First-principles data

At the GGA-PBE level, Cl substituting for S in Cd4S3Se (space group P-43m) (1 in 12) shows an a-axis lattice constant of 6.043 angstrom, a mean distance between the dopant and its 4 nearest neighbours of 2.845 angstrom and a relative change in volume per atom of 2.045 %.